First-principles data

* C12H12Cl2CuN2O10 in P-1: r2SCAN+rVV10 average volume of nitrogen atoms by Bader partitioning 13.1 Å3, average volume of hydrogen atoms by Bader partitioning 4.5 Å3, average volume of copper atoms by Bader partitioning 9.8 Å3, average volume of carbon atoms by Bader partitioning 10.2 Å3, average volume of oxygen atoms by Bader partitioning 16.5 Å3, average volume of chlorine atoms by Bader partitioning 5.5 Å3
* Rh3IrSn4 in Pm: r²SCAN Fermi-level DOS projected onto Rh 4d orbitals (per eV per Rh atom) 0.39, Fermi-level DOS projected onto Ir 5d orbitals (per eV per Ir atom) 0.39, Fermi-level DOS projected onto Sn 5s orbitals (per eV per Sn atom) 0.056, Fermi-level DOS projected onto Sn 5p orbitals (per eV per Sn atom) 0.28